{"compound": "Zr₈CN", "space_group": "No. 225", "method": "SevenNet-l3i5 (machine-learned potential)", "remark": "without LO-TO splitting", "highest zone-center phonon frequency [cm⁻¹]": 473}
{"compound": "CdSi", "space_group": "No. 63", "method": "r²SCAN-L", "density of states within about 0.4 eV of the Fermi level [states/eV per atom]": 0.320}
{"compound": "SrMg2Al2", "space_group": "I4/mmm", "system": "on the lattice of SrMg2In2", "method": "HSE06", "density of states within about 0.2 eV of the Fermi level [states/eV per atom]": 0.434}
{"compound": "Hf₂NbSe₂Te₄", "space_group": "No. 156", "method": "r²SCAN+D3(BJ)", "lattice constant a [Å]": 3.791, "lattice constant c [Å]": 19.87, "density [g/cm³]": 7.507, "mean distance to the nearest neighbour [Å]": 2.781, "shortest distance from Se to its first shell of neighbours [Å]": 2.677, "longest distance from Se to its first shell of neighbours [Å]": 2.678}